Calculated properties

r²SCAN+rVV10 predicts that PdO$_{2}$(210) (#58) (remark: may be polar) has a surface energy of 1.83 J/m2.

HSE06+D3 predicts that Bi$_{2}$SnTe$_{4}$ (#166) has a formation energy of -0.26 eV/atom. In the lab, it shows a formation enthalpy of -170.5 kJ/mol (298 K, EMF).

DFT-r2SCAN gives YGaH (#63) a shear modulus of 47 GPa and a Young's modulus of 118 GPa.

DFT-r2SCAN gives InTiS$_{2}$ (#194) a spin polarisation of the current, negative for the minority spin of 0.00 %, a lowest plasma frequency of any direction of 2.26 eV, a highest plasma frequency of any direction of 5.07 eV, a resistivity times mean free path of 16.2 10⁻¹⁶ Ω m², a resistivity times mean free path, along the best axis of 12.3 10⁻¹⁶ Ω m² and a resistivity times mean free path, along the worst axis of 45.4 10⁻¹⁶ Ω m².

DFT-r2SCAN predicts that BaCa$_{2}$Bi$_{3}$ (#189) has a field gradient Vzz at Bi of 107.73 10²¹ V/m², an asymmetry η of the gradient at Bi of 0.07 and a frequency of ²⁰⁹Bi's highest NQR line of 183.1 MHz.

DFT-HSE06 gives NdHf$_{3}$F$_{15}$ (#160) (remark: 4f levels left out) a calculated least direct gap of 9.28 eV and a calculated band gap with spin-orbit coupling of 9.09 eV.

phonons alone in r²SCAN, at 300 K gives Sc2O (I41/amd) a mean free path of electrons at 300 K in r2SCAN of 5.2 nm.

PBE0 predicts that LaZrNbO$_{6}$ (#149) (remark: without LO-TO splitting) has a highest zone-center phonon frequency of 737 cm-1.

Boltzmann equation in r²SCAN+U predicts that MgMnAl$_{2}$O$_{6}$ (#146) (temperature: 300) has a mean width of the phonons, as a share of their frequency, at 300 K by the Boltzmann equation in r2SCAN+U of 0.80 % and a share of the lattice thermal conductivity that is tunnelling between modes at 300 K by the Boltzmann equation in r2SCAN+U of 2.00 %.

Boltzmann equation in r²SCAN predicts that Y$_{5}$Mg$_{4}$In$_{17}$Sn$_{4}$N$_{30}$ (#143) (temperature: 300, grain: 50) has a mean lattice thermal conductivity at 300 K by the Boltzmann equation in r2SCAN of 19.49 W/(m K), a lattice thermal conductivity in its worst direction at 300 K by the Boltzmann equation in r2SCAN of 15.94 W/(m K), a ratio of the best direction's lattice thermal conductivity to the worst's at 300 K by the Boltzmann equation in r2SCAN of 1.33, a mean width of the phonons, as a share of their frequency, at 300 K by the Boltzmann equation in r2SCAN of 0.40 % and a mean lattice thermal conductivity in r2SCAN at 300 K in grains of 50 nm of 5.5 W/(m K).

the Bethe-Salpeter equation for an X-ray absorption spectrum (on r²SCAN's bands) gives MgBe3NOF9 (P3c1) a cross-section at the first peak of the N K edge by the Bethe-Salpeter equation of 17.15 Mb.

r²SCAN+U gives Na2CuZrO4 (C2/m) (remark: without LO-TO splitting) a highest zone-center phonon frequency of 609 cm-1.

DFT-HSE06 predicts that LiSm$_{3}$SiS$_{7}$ (#173) (remark: 4f moments left out) has a net magnetic moment of 0.00 μB/atom.

DFT-r2SCAN predicts that Dy$_{2}$Si$_{2}$O$_{7}$ (#2) (remark: 4f levels left out) has a calculated band gap of 5.40 eV.

DFT-r2SCAN gives Pa$_{2}$Fe$_{3}$Co (#63) a volume of 15.4 Å³/atom.

strained cells' stresses (r²SCAN+rVV10) predicts that CsInSb$_{4}$ (#62) (temperature: 600, bands: hse06, carriers: electrons, doping: 19) has a longitudinal modulus, as AMSET was given it of 43 GPa.

DFT-r2SCAN gives Be$_{2}$VN$_{3}$ (#36) a calculated band gap of 2.03 eV.

DFT-HSE06 gives BeGa$_{2}$O$_{4}$ (#82) a calculated least direct gap of 4.78 eV.

DFT-HSE06 gives KI (#194) a calculated least direct gap of 4.85 eV. When KI (rocksalt, Fm-3m) is measured, the band gap is 6.3 eV (80 K, direct, Γ15(3/2)-Γ1 interband threshold, optical absorption).

r²SCAN+rVV10 gives Mg$_{2}$InSbTe$_{2}$(132) (#31) a surface energy of 0.50 J/m2.

DFT-r2SCAN gives CdBi2O (Pmna) (wavelength: 633, thickness: 10) a mean absorption of a small sphere in water from 400 to 700 nm of 12.9 μm² per μm³, a mean absorption of a small sphere in water from 700 to 1350 nm of 2.2 μm² per μm³ and a mean ε2 of the transitions between bands from 800 to 2500 nm of 68.2.

r²SCAN+U gives MnV$_{2}$F$_{6}$ (#12) (temperature: 300) a share of the heat-carrying phonons' scattering that is by four-phonon collisions at 300 K by the Boltzmann equation in r2SCAN+U of 12.6 % and a free path beyond which half of the heat is carried at 300 K by the Boltzmann equation in r2SCAN+U of 17.6 nm.

DFT-r2SCAN gives Sc3SnN (Pm-3m) a net magnetic moment of 0.00 μB/atom.

DFT-r2SCAN gives Sr$_{2}$LaAgHf$_{2}$Zr$_{2}$O$_{12}$ (#1) a formation energy of -3.41 eV/atom.